HSE run on ZrTi2MoZn2 [Cmmm], +3% uniaxial strain along [001], other dimensions held finished: calculated band gap Eg = 0.00 eV
MACE-MPA-0 (machine-learned potential) run on Li3Ge [Fm-3m] finished: bulk elastic modulus = 28 GPa